Calculated properties

Within r2SCAN, Ti3Ta (Imm2) (remark: the magnetic order is undecided) is found to have a largest atomic moment of 0.40 μB, a magnetisation of 0.00 T, a size of the spin polarisation at Fermi level of 0.00 % and a lead of parallel spins over the best other order of -4 meV per magnetic atom.

SnAlV6 (P4/mmm) was studied in r2SCAN (remark: the magnetic order is undecided), where its largest atomic moment equals 1.87 μB, its magnetisation equals 0.07 T and its size of the spin polarisation at Fermi level equals 30 %.

lacunar spinel Ti4GaS8 was studied in r2SCAN, where its largest atomic moment equals 0.47 μB, its magnetisation equals 0.00 T, its size of the spin polarisation at Fermi level equals 0.00 % and its lead of parallel spins over the best other order equals -13 meV per magnetic atom.

Within r²SCAN+U, W2GdRbO8 (C2/c) (remark: the magnetic order is undecided) is found to have a largest atomic moment of 6.87 μB, a magnetisation of 0.00 T and a lead of parallel spins over the best other order of 0.0 meV per magnetic atom.

barium cuprate (Cmcm) was studied in r2SCAN, where its largest atomic moment equals 0.47 μB, its magnetisation equals 0.00 T and its lead of parallel spins over the best other order equals -72 meV per magnetic atom.

Within r2SCAN, Ti5FeCo6 (Immm) is found to have a largest atomic moment of 3.22 μB, a magnetisation of 0.68 T, a size of the spin polarisation at Fermi level of 58 % and a lead of parallel spins over the best other order of 34 meV per magnetic atom.

Al3Fe7 (C2/m) was studied in r²SCAN+rVV10, where its largest atomic moment equals 2.68 μB, its magnetisation equals 1.63 T, its size of the spin polarisation at Fermi level equals 10 % and its lead of parallel spins over the best other order equals 55 meV per magnetic atom.

RhSc6Te2 (P-62m) was studied in r2SCAN (remark: the magnetic order is undecided), where its largest atomic moment equals 0.10 μB, its magnetisation equals 0.06 T, its size of the spin polarisation at Fermi level equals 14 % and its lead of parallel spins over the best other order equals 2 meV per magnetic atom.

Within r²SCAN+U, FeCu2Na3O6 (C2/m) is found to have a largest atomic moment of 3.86 μB, a magnetisation of 0.00 T and a lead of parallel spins over the best other order of -7 meV per magnetic atom.

rubidium hexafluoromanganate(IV) (P63mc) was studied in HSE06 (remark: the magnetic order is undecided), where its largest atomic moment equals 2.52 μB, its magnetisation equals 0.23 T and its lead of parallel spins over the best other order equals 0.0 meV per magnetic atom.

BaNi2F6 (P-31m) was studied in r²SCAN+U (remark: the magnetic order is undecided), where its largest atomic moment equals 1.75 μB, its magnetisation equals 0.34 T and its lead of parallel spins over the best other order equals 0.0 meV per magnetic atom.

SnGdTe (P4/nmm) was studied in r2SCAN (remark: the magnetic order is undecided), where its largest atomic moment equals 7.09 μB, its magnetisation equals 0.00 T, its size of the spin polarisation at Fermi level equals 0.00 % and its lead of parallel spins over the best other order equals -2 meV per magnetic atom.